Simulation summary

crystal & symmetry & functional & result \\
\hline
Cr4ZnGaN2 & P-6m2 & r²SCAN & plasma frequency ω_p 1.49 eV; square root of the mean-square Fermi velocity 1.44 ×10⁵ m/s; ρλ 39.5 ×10⁻¹⁶ Ω m²; lowest Drude plasma frequency 0.97 eV; highest plasma frequency ω_p in any direction 1.69 eV; ρλ product along the best axis 35.0 ×10⁻¹⁶ Ω m² \\
zinc manganite & I4_1/a & r²SCAN+U & electron effective mass in the ab plane 1.3 m0; electron effective mass along [001] 1.8 m0 \\